monoclinic Co1 Si2 Ta2 (100) (C2/m, No. 12), 12.6 Å thick layer / r2SCAN meta-GGA / density of states within about 0.2 eV of the Fermi energy 0.553 states/eV per atom
orthorhombic Al1 In1 Zr2 (110) (Pmmm, No. 47), 5.0 Å thick layer / r2SCAN meta-GGA / density of states within about 0.2 eV of the Fermi energy 1.167 states/eV per atom
monoclinic Mo1 Ta3 W1 (010) (C2/m, No. 12), 4.5 Å thick layer / HSE06 hybrid DFT / density of states within about 0.2 eV of the Fermi energy 0.918 states/eV per atom
Y5PtS4 (I4/mmm), (100) surface, 5.9 Å film / vdW-DF-cx / density of states within about 0.2 eV of the Fermi energy 0.683 states/eV per atom
rhombohedral C3 Ta3 W1 (11-20) (R3m, No. 160), 7.7 Å thick layer / vdW-DF-C09 / density of states within about 0.2 eV of the Fermi energy 0.587 states/eV per atom
cubic Rh1 Zn1 (110) (Pm-3m, No. 221), 6.3 Å thick layer / r2SCAN meta-GGA / density of states within about 0.2 eV of the Fermi energy 0.806 states/eV per atom
In8 Mg1, slab cut parallel to the (001) plane, thickness of about 10 Å, with substitution of the outermost In by Al / r2SCAN meta-GGA (remark: doubtful) / density of states within about 0.2 eV of the Fermi energy 0.359 states/eV per atom
orthorhombic C1 Hf1 N4 Zr4 (010) (Imm2, No. 44), 4.6 Å thick layer / HSE06 hybrid DFT (remark: doubtful) / density of states within about 0.2 eV of the Fermi energy 0.358 states/eV per atom
Sc3AsS2 (P-3m1) / GGA-PBEsol / density of states within about 0.2 eV of the Fermi energy 0.432 states/eV per atom / VRH shear modulus G 60.30 GPa / VRH Young's modulus 151.2 GPa / elastic modulus C$_{11}$ 177.8 GPa / elastic modulus C$_{12}$ 54.05 GPa / elastic modulus C$_{13}$ 75.11 GPa
orthorhombic Re3 Ru1 (100) (Imm2, No. 44), 5.5 Å thick layer / r2SCAN meta-GGA / density of states within about 0.2 eV of the Fermi energy 0.884 states/eV per atom
TiPt2 (Immm), (010) surface, 5.7 Å film / HSE03+SOC / density of states within about 0.2 eV of the Fermi energy 0.692 states/eV per atom
orthorhombic Ga3 Ge1 La3 (Imm2, No. 44) / v2-sregTM / density of states within about 0.2 eV of the Fermi energy 0.766 states/eV per atom